compound & symmetry & method & result \\
\hline
BaO$_3$ & Aea2, orthorhombic & a photodiode's simulation (drift-diffusion, with HSE06's gap and AMSET on r2SCAN's bands) & photodiode bandwidth 0.22 GHz; bandwidth-efficiency product 0.22 GHz; saturation current density 18.5 A/cm²; quantum efficiency at 193 nm 100 % \\
cubic Rb$_2$KInF$_6$ & - & DD-r2SCANH with spin-orbit coupling & theoretical band gap 11.25 eV \\